First-principles data

| Crystal | Space group | Theory | Result |
|---|---|---|---|
| In1 O6 Sc3 | R3, #146 | r2SCAN+rVV10 | mass per unit volume 4.84 g/cm^3; atomisation energy per atom 6.61 eV/atom |
| CsTlSiO4 | Cc | DFT-PBE | mass per unit volume 5.28 g/cm^3; energy above the convex hull of competing phases 45 meV per atom; atomisation energy per atom 4.62 eV/atom |
| Cu1 P2 Ti5 | Cmcm, #63 | DFT-r2SCAN | mass per unit volume 5.14 g/cm^3; energy above the convex hull of competing phases 75 meV per atom; atomisation energy per atom 5.09 eV/atom; density of states at the Fermi level 0.74 per eV per atom |
| C1 Cl2 Nb2 | R-3m, #166 | r2SCAN+D3 | mass per unit volume 5.35 g/cm^3; energy above the convex hull of competing phases -13 meV per atom; density of states at the Fermi level 0.34 per eV per atom |